{"formula": "amorphous Ta50Ti30Pb20 oxide", "xc": "r2SCAN+rVV10", "remark": "a learned potential made the glass", "c_v (harmonic, 100 K) [J g⁻¹ K⁻¹]": 0.144, "c_v (harmonic, 150 K) [J g⁻¹ K⁻¹]": 0.207, "c_v (harmonic, 200 K) [J g⁻¹ K⁻¹]": 0.256, "c_v (harmonic, 250 K) [J g⁻¹ K⁻¹]": 0.293, "c_v (harmonic, 300 K) [J g⁻¹ K⁻¹]": 0.321, "c_v (harmonic, 400 K) [J g⁻¹ K⁻¹]": 0.356}